N12 gives SnTi2 in P6_3/mmc (+2.4% equibiaxial strain in (10-10)) a N(E) within ~0.2 eV of EF of 0.728 states/eV per atom, a strain energy of 14.47 meV per atom and a mean in-plane stress σ∥ (positive = tensile) of 5.524 GPa.

LDA predicts that AsBrCl2Mn3 in Pm has a N(E) within ~0.2 eV of EF of 0.741 states/eV per atom, a near-EF spin polarization of -89.47 % and a largest local magnetic moment (spin contribution) of 4.463 μ_B.

HSE predicts that Pt4Si3Sr2 in I-4m2 (-3% equibiaxial strain in (100)) has a N(E) within ~0.2 eV of EF of 0.385 states/eV per atom.

WC predicts that FeGe2Mn in P4/mmm has a N(E) within ~0.2 eV of EF of 0.834 states/eV per atom, an average Fermi velocity of 2.899 10⁵ m/s, a near-EF spin polarization of -35.46 % and a largest local magnetic moment (spin contribution) of 0.659 μ_B.

TM predicts that Nb4Ti in Fmmm has a N(E) within ~0.2 eV of EF of 1.543 states/eV per atom.

GGA-PBEsol gives Al6CoCu3 in P3m1 (-0.5% axial strain in the [1-100] direction) a N(E) within ~0.2 eV of EF of 0.192 states/eV per atom, a strain energy of 0.235 meV per atom and a uniaxial normal stress (compression negative) of -0.960 GPa.

optB88-vdW predicts that Mn5Au in P-62m has a N(E) within ~0.2 eV of EF of 1.984 states/eV per atom, a near-EF spin polarization of -11.25 % and a largest local magnetic moment (spin contribution) of 3.256 μ_B.

LDA gives PtP in R-3m (-4.5% biaxial strain in the (0001) plane) a N(E) within ~0.2 eV of EF of 0.443 states/eV per atom and an average Fermi velocity of 7.012 10⁵ m/s.